First-principles data

O8 Rb1 Sb1 V2 [#12] was studied in r2SCAN shifted to the HSE06 gap, where its onset of direct absorption at 1 per μm equals 4.65 eV, its calculated onset above band gap equals 0.29 eV, its onset of direct absorption at 10 per μm equals 5.11 eV, its direct absorption at 589 nm equals 0.00 per μm and its efficiency of an ideal solar cell 0.5 μm thick by direct absorption equals 0.0 %.
Within r²SCAN, Y8PtCu2 [C2/m] is found to have a formation energy of -0.32 eV per atom.
Ba1 Ga9 Ru2 [#191] was studied in r²SCAN, where its mean Bader charge (Ba) equals 1.27 e, its mean Bader charge (Ru) equals -0.97 e and its mean Bader charge (Ga) equals 0.07 e.
RbLiFe2Br8 [C2/m] was studied in HSE, where its calculated band gap equals 2.86 eV.
Within r2SCAN+rVV10, C26H16N2S2 [#2] is found to have an electrons per atom (filled shells, S 3p) of 3.8 and a band centre from the valence band top (filled shells, S 3p) of -4.03 eV.
Within r2SCAN+rVV10, Ag1 La1 Se1 Te1 [#166] is found to have a volume of 29.2 Å³ per atom.
Within r²SCAN, Cs2 Li2 O4 Si1 [#2] is found to have a gap slope with pressure of 181 meV/GPa, a calculated gap slope with log volume of -7.28 eV, a calculated least direct gap slope with log volume of -7.59 eV and a hydrostatic bulk modulus of 40.1 GPa.
Br5 Ca2 Cs3 I2 [#139] was studied in r2SCAN shifted to the HSE06 gap with spin–orbit coupling, where its onset of direct absorption at 1 per μm equals 5.26 eV, its calculated onset above band gap equals 0.19 eV, its onset of direct absorption at 10 per μm equals 5.68 eV, its direct absorption at 589 nm equals 0.00 per μm and its efficiency of an ideal solar cell 0.5 μm thick by direct absorption equals 0.0 %.
Al4 Pd1 Pt1 Sr2 [#38] was studied in r²SCAN, where its absorption of a small sphere in water (400 to 700 nm) equals 28 μm²/μm³ and its absorption of a small sphere in water (700 to 1350 nm) equals 6.7 μm²/μm³.
Cd2 Cs3 O6 Pa1 [#164] was studied in r²SCAN, where its volume equals 24.0 Å³ per atom.
Y3Pd12In [P4/mmm] was studied in r²SCAN, where its interband ε2 (3 eV) equals 19 and its interband ε2 (5 eV) equals 8.9.
C21H15NS [P-1] was studied in r2SCAN+rVV10, where its electrons per atom (filled shells, C 2p) equals 2.8, its band centre from the valence band top (filled shells, C 2p) equals -5.09 eV, its electrons per atom (filled shells, H 1s) equals 0.7, its band centre from the valence band top (filled shells, H 1s) equals -6.10 eV, its electrons per atom (filled shells, N 2p) equals 3.6 and its band centre from the valence band top (filled shells, N 2p) equals -3.33 eV.